First-principles data

According to PBEsol, Pb₂STe [C2, no. 5] has a formation energy from the elements of -0.42 eV per atom.
At the PBE level, AlNbO4 [P-4m2] (remark: doubtful: it includes the strain energy of another functional's geometry) shows a formation energy from the elements of -2.64 eV per atom.
At the LAK level, Bi₂Al₂Li₃ [C2/m, no. 12] (remark: doubtful: it includes the strain energy of another functional's geometry) shows a formation energy from the elements of -0.14 eV per atom.
When GeO2 (phase not stated) is measured, the formation enthalpy is -580 kJ/mol, or -2.004 eV/atom (298 K). According to LDA, GeO2 [Fm-3m] (remark: doubtful: it includes the strain energy of another functional's geometry) has a formation energy from the elements of -1.37 eV per atom.
At the PET-OMAD-S+D3(BJ) (machine-learned potential) level, In₅P₃As₂ [Imm2, no. 44] shows a formation energy from the elements of -0.14 eV per atom.
According to PBE+D3(BJ), ZnSnO₂ [Pm, no. 6] has a formation energy from the elements of -1.19 eV per atom.
According to PBE+D3(BJ), MoNbS₂Se₂ [P3m1, no. 156] has a formation energy from the elements of -0.92 eV per atom.
At the LDA level, CoNi3Ge4 [Pm] (remark: doubtful: it includes the strain energy of another functional's geometry) shows a formation energy from the elements of -0.37 eV per atom.
At the PBE level, Cr₂PI [Pmn2₁, no. 31] shows a formation energy from the elements of 0.00 eV per atom.
At the PBEsol level, Ga₂Al₂Ni₇ [P6̄m2, no. 187] (remark: doubtful: it includes the strain energy of another functional's geometry) shows a formation energy from the elements of -0.36 eV per atom.
Experimentally, CdSiO3 (phase not stated) has a formation enthalpy of -1189 kJ/mol (298 K). At the SevenNet-l3i5 (machine-learned potential) level, cadmium metasilicate [R32, no. 155] shows a formation energy from the elements of -1.78 eV per atom.
At the PBEsol level, GaPtRe₂ [Pmmm, no. 47] shows a formation energy from the elements of 0.14 eV per atom.
At the WC level, AlGaIn₂As₄ [Cm, no. 8] (remark: doubtful: it includes the strain energy of another functional's geometry) shows a formation energy from the elements of -0.29 eV per atom.
At the SCAN level, SnHfO₄ [Cmmm, no. 65] shows a formation energy from the elements of -2.88 eV per atom.
At the r2SCAN level, Al₂Nb₃Ti₃C₄ [P3̄m1, no. 164] shows a formation energy from the elements of -0.83 eV per atom.
According to r2SCAN, NiPtSi₂ [Pmn2₁, no. 31] has a formation energy from the elements of -0.57 eV per atom.
At the PBEsol level, NiCoRu₂ [P6̄m2, no. 187] shows a formation energy from the elements of 0.14 eV per atom.
According to RPBE, CuBiF4 [Cmmm] (remark: doubtful: it relaxed to a cell whose proportions differ from the given one's by over 8%) has a formation energy from the elements of -1.90 eV per atom.
At the r²SCAN+D4 level, BiSbSe₃ [R3m, no. 160] shows a formation energy from the elements of -0.35 eV per atom.
According to PBE+D3(BJ), SnSSe [P2₁/m, no. 11] has a formation energy from the elements of -0.44 eV per atom.
According to PBE, MgB₂Ge₂ [Pnnm, no. 58] (remark: doubtful: it includes the strain energy of another functional's geometry) has a formation energy from the elements of 0.32 eV per atom.
When ZrSi2 (Cmcm) is measured, the formation enthalpy is -159 kJ/mol, or -0.549 eV/atom (C49, 298 K). According to SevenNet-l3i5 (machine-learned potential), zirconium disilicide [Cmcm, no. 63] has a formation energy from the elements of -0.65 eV per atom.
At the LDA level, HfZr₄S₁₀ [Immm, no. 71] (remark: doubtful: it includes the strain energy of another functional's geometry) shows a formation energy from the elements of -1.55 eV per atom.
According to r2SCAN, ReSSe [Imm2, no. 44] (remark: doubtful: it includes the strain energy of another functional's geometry) has a formation energy from the elements of -0.28 eV per atom.